Calculated properties

Compound; Space group; System; Method; Remark; Result
α-cristobalite SiO2(101) with 4.9 single silanols per nm²; -; "reaction O-MoCl4* + AlHMe2 → O-MoHCl3* + AlMe2Cl (ligand swap with a co-reactant; following O-H* + MoCl5 → O-MoCl4* + HCl; the grafted Mo is bonded to one O of the surface), 1.63 nm² cell"; r²SCAN+rVV10; -; "Bader charge of the reacting Mo atom at the transition state 2.11 e; Bader charge of the reacting Cl atom at the transition state -0.51 e; Bader charge of the reacting Al atom at the transition state 2.37 e; Bader charge of the reacting H atom at the transition state -0.36 e"
TiSi2; Fddd; Ta on Ti's site at the stacking fault on (001), with a shift of 1/4[110], axes b < a < c; r²SCAN; not checked against measurements; segregation energy (on the site nearest the fault plane, negative if bound) -0.057 eV
m-HfO2; -; Fe substitutional on Hf, charge -1, spin 5/2, about C1 symmetry, nucleus: O with 3 Hf at 2.11 to 2.19 Å and 1 Fe at 2.30 Å, 2.3 Å from the atom with the most spin; HSE06; -; "isotropic ¹⁷O hyperfine coupling a -6.73 MHz; axial ¹⁷O hyperfine coupling b (A∥ = a + 2b) -1.88 MHz; quadrupole coupling eQVzz/h of ¹⁷O -1.07 MHz; field-gradient asymmetry η 0.43; net spin on the atom (in its Voronoi cell) 0.046 electrons; net s spin on the atom (in its PAW sphere) 0.004 electrons"
SiOCN (amorphous, 11 at% H, model formula Si40O40N18C10H14); -; reaction Si-C + H2 → Si-H + H-C of one molecule with one Si-C bond, lowest found in a search over such bonds; r²SCAN on r²SCAN+rVV10 geometries; "the same calculation in r2SCAN+rVV10 missed its lab check on reaction energies; the glass is a bond-switching model"; reaction energy (from the free gas and the empty glass, negative if favourable) -2.05 eV